Simulation summary

GGA-PBEsol run on monoclinic AgIn3Na2S6 (space group C2/m), (010)-oriented surface, 17.0 Å thick film finished: ionization energy = 4.9 eV